gas-phase reaction Hf(SiMe3)(OMe)3 → Hf(OMe)3 + SiMe3; a collision-limit estimate on ωB97M(2)//PBE0-D3(BJ) (remark: not checked against measurements); log10 of an upper bound on the high-pressure rate constant in s⁻¹ (200 °C): -9.0; log10 of an upper bound on the high-pressure rate constant in s⁻¹ (300 °C): -3.8; log10 of an upper bound on the high-pressure rate constant in s⁻¹ (400 °C): -0.1
gaseous Ge(SH), name: (sulfanyl)germanium; ωB97X-D3(BJ); zero-point energy: 0.235 eV
low-density amorphous structure of InGaZnO4 at 5.53 grams per cubic centimetre, O atom (bonded to 1 In, 1 Ga and 2 Zn; to 1 Ga and 2 Zn without the defect; 3.56 Å from the defect) at an O vacancy (charge +2; the missing O was bonded to 1 In, 2 Ga and 1 Zn; nearest metals In at 2.4 Å, Ga at 2.5 Å, Zn at 2.5 Å, Ga at 2.7 Å and Ga at 3.3 Å); LAK on r²SCAN geometries (remark: such values missed their lab check; a learned potential made the glass); quadrupole coupling C_Q of ¹⁷O: 4.40 MHz
O vacancy with added NH near the interface of amorphous Al2O3 on bixbyite In2O3(001), distance to interface 1: 0.0 Å, bixbyite In2O3 side; r2SCAN (remark: one site in one model; one charge is only metastable; the glass itself may hold the carrier; the same calculation in HSE06 missed its lab check); transition level above valence band of bixbyite In2O3 (+1/0): -0.04 eV
a-Al2O3 with a surface OH coverage of 7.2 per nm², reaction OH* + HCOOH → O2CH* + H2O, cell footprint 1.11 nm², gas pressure set to 10 Pa; transition-state theory on optB88-vdW//r²SCAN+rVV10 (remark: not checked against measurements; one patch of a glass that a learned potential made; other bonds change too; the slab has a lower form; with estimated vibrations); Arrhenius activation energy of desorption of the gaseous product (250 °C): 1.00 eV; log10 of the rate constant of desorption of the gaseous product in s⁻¹ (250 °C): 6.9
rutile titanium dioxide, substitutional W on the Ti site (WTi); DD-RSH-CAM; emission width at 300 K (hole capture at charge +1): 0.76 eV
breaking of the Si-C bond by H2O attack on Si(OSiH3)(OH)2-CH3 (a molecular model of low-k organosilicate) in aqueous media, 3 additional explicit water molecules, pure water, associative mechanism; PBE0-D3(BJ)/SMD//B3LYP-D4 (remark: this method missed its lab check; the change with temperature is unreliable; a lower path may exist); log10 of the Eyring rate per bond in s⁻¹ (80 °C, in pure water): -17.3; log10 of the Eyring rate per bond in s⁻¹ (160 °C, in pure water): -13.4
two-atom system of uncharged Se and Zr in free space, most stable electronic state found, E = 0 for the dissociated atoms; scalar-relativistic r²SCAN (remark: not checked against measurements); interaction energy (0.7 Å apart): 651.4 eV; interaction energy (0.8 Å apart): 400.0 eV; interaction energy (0.9 Å apart): 257.3 eV
gas-phase ion-pair formation e⁻ + Si2Me6 → SiMe3⁺ + SiMe3⁻ + e⁻; r²SCAN-D4//ωB97X-D3(BJ) (remark: not checked against measurements); thermochemical threshold energy at 0 K: 8.74 eV
breakup of the free negative ion ZrCl4⁻ into ZrCl3 and Cl⁻ fragments; ωB97M-V//ωB97X-D3(BJ) (remark: not checked against measurements); dissociation energy at 0 K: 2.96 eV
clean CoSi2(111) with the surface stacking sequence Si/Co/Si, O atom (bonded to O, and to Si and Co of the surface; one of 2 alike) of intact adsorbed O3, 0.91 nm⁻² coverage; PBEsol ΔSCF on r²SCAN+rVV10 geometries (remark: not checked against measurements; at best metastable, as a reacted form is lower); core-level O 1s binding-energy shift (relative to O bonded to O in gaseous O3, after adding the adsorbate-free surface's work function): -4.64 eV
H interstitial in amorphous In-Ga-Zn-O (In:Ga:Zn = 2:3:1), Δμ = 0 relative to ½H2, E_F = CBM, sample 2 with 174 atoms; HISS (remark: a learned potential made the glass; the activation energy is too high, to judge by measurements); lowest formation energy plus long-range migration barrier (charge +1): 0.46 eV
4H-silicon carbide, substitutional vanadium on the Si site, 1×10²⁰ cm⁻³ defects of charge +1 on quasi-cubic Si sites of the 4H lattice, ignoring scattering by free carriers; HSE06 (partly with r²SCAN force constants) + T-matrix and Boltzmann transport (remark: the same calculation in r2SCAN missed its lab check on dopants that give free carriers; the defect's scattering is probably a little low; from a small supercell, whose images affect the defect strongly); lattice thermal conductivity at 300 K (perpendicular to c): 281 W/(m K); lattice thermal conductivity at 300 K (along c): 239 W/(m K)
Cu native-oxide surrogate, Cu2O(100) with 5.6 bridging OH per square nanometer, reaction O-H* + TiCl4 → O-TiCl3* + HCl, cell footprint 1.43 nm², gas pressure set to 10 Pa; transition-state theory on r²SCAN+rVV10 (remark: not checked against measurements; other bonds change too; with estimated vibrations); Arrhenius activation energy of desorption of the gaseous product (250 °C): 0.63 eV; log10 of the prefactor of desorption of the gaseous product in s⁻¹ (250 °C): 15.6; log10 of the rate constant of desorption of the gaseous product in s⁻¹ (250 °C): 9.5
Si–Si oxidation in SiH2(OH)–SiH2SiH3 (Si cluster model) by CH3COOOH(aq), 1 M etchant, +3 explicit H2O, multi-step oxidation; ωB97M-V/SMD//B3LYP-D4 (remark: this method missed its lab check; the change with temperature is unreliable); Gibbs energy barrier at 80 °C (largest rise from the reactants or any minimum reached first): 96.7 kJ/mol; log10 of the Eyring rate per bond in s⁻¹ (80 °C, 1 mol/L of etchant): -1.4
a-InZnO (In:Zn = 1:5), Zn atom (bonded to 4 O at 1.92 to 2.09 Å), defect-free, melt-quenched sample 1; r2SCAN (remark: such values missed their lab check; a learned potential made the glass); quadrupole coupling C_Q of ⁶⁷Zn: 16.9 MHz; field-gradient asymmetry η: 0.78
Ca-doped SrTiO3 perovskite (4 Ca replacing Sr per 8 f.u.), one quasi-random cell, (001) film clamped to the lattice of SrMoO3, space group Pm, pseudocubic axes a ≤ b; LDA (remark: not checked against measurements; the perovskite cell's tilts and polarity may come from its cation order; for one orientation of the dopants; omits the quantum motion that keeps real SrTiO3 non-polar; includes local shifts around the defects); mean polar displacement of Ti along a: 0.178 Å; mean polar displacement of Ti along b: 0.105 Å; mean polar displacement of Ti along c: 0.000 Å
oxidation of the Ge–Ge bond in the germanium cluster model GeF3–GeH3 by peracetic acid in aqueous solution, 1 M etchant, +3 explicit H2O, multi-step oxidation; ωB97M-V/C-PCM//B3LYP-D4 (remark: this method missed its lab check); Gibbs energy of the reactant complex relative to the separated reactants (25 °C): 26.4 kJ/mol; Gibbs energy of the first transition state relative to the separated reactants (Ge-O forms, Ge-Ge breaks and H transfer, 25 °C): 50.2 kJ/mol; Gibbs energy of the first intermediate relative to the separated reactants (with the bond broken and nothing in its place, 25 °C): 9.4 kJ/mol; Gibbs energy of the second intermediate relative to the separated reactants (with the bond broken and nothing in its place, 25 °C): 16.6 kJ/mol; Gibbs energy of the third intermediate relative to the separated reactants (with the bond broken and nothing in its place, 25 °C): 9.9 kJ/mol; Gibbs energy of the fourth transition state relative to the separated reactants (Ge-O forms, Ge-O breaks, O-O breaks and H transfer, 25 °C): 79.1 kJ/mol
two-atom system of uncharged C and V in free space, most stable electronic state found, E = 0 for the dissociated atoms; scalar-relativistic ωB97M-V (remark: not checked against measurements); interaction energy (0.8 Å apart): 55.89 eV; interaction energy (0.9 Å apart): 29.84 eV; interaction energy (1 Å apart): 14.72 eV; interaction energy (1.1 Å apart): 6.167 eV; interaction energy (1.2 Å apart): 1.251 eV; interaction energy (1.3 Å apart): -1.516 eV
surface step Ru(C2H5)* + H* → Ru* + C2H6* on the Ru(0001) surface; r²SCAN+rVV10//rev-vdW-DF2 (remark: the same calculation in rev-vdW-DF2 missed its lab check; only an estimate, as no saddle converged); activation barrier from the separately adsorbed reactants: 0.89 eV
a-HfO2 with a surface OH coverage of 6.7 per nm², reaction O-H* + WF6 → O-WF5* + HF, surface cell area 1.19 nm²; ωB97M-V//r²SCAN+rVV10 (remark: not checked against measurements; one patch of a glass that a learned potential made); reaction energy (from the separated reactants to the adsorbed products): -1.65 eV; reaction energy (from the separated reactants to the separated products): -1.00 eV; desorption energy of the gaseous product: 0.65 eV
adsorbate-free Si(001)-(2x1), band of the symmetric Ge-H stretch of GeH2 bonded to Ge and Si (one mode per cell) at the reacting site after the step Ge2H6(g) → Ge2H5* + H* (at neighbouring atoms of two dimers in one row (bare Si and bare Si)), 2.4 nm² surface cell; rev-vdW-DF2 (remark: not checked against measurements; the product may have lower forms); infrared intensity (per cell, field normal to the surface): 29 km/mol
one Ag adatom on free-standing graphene with an isolated C vacancy at a biaxial tensile strain of 6%; rev-vdW-DF2 on r²SCAN+rVV10 geometries (remark: not checked against measurements; leaving the opening costs more); barrier to pass through the sheet from where it lands: 1.20 eV
amorphous In-Ga-Zn-O (In:Ga:Zn = 5:1:3), O atom (bonded to 2 In, 1 Ga and 1 Zn; 2.79 Å from the defect) at interstitial H (charge -1; as a hydroxyl; nearest metals Zn at 2.4 Å, Zn at 2.4 Å, In at 2.7 Å, In at 2.7 Å and Ga at 2.7 Å); r2SCAN (remark: not checked against measurements; a learned potential made the glass; it may ionize in a larger cell; metals trap two of the electrons, and in HSE06 such forms are almost never as stable as charge +1; without the cell's charged background, about 0.2 eV higher per unit of positive charge; with the core hole its sign may differ); initial-state O 1s binding-energy shift (relative to its element's mean in the defect-free film): 0.68 eV; initial-state O 1s binding-energy shift (relative to the same atom without the defect): 0.05 eV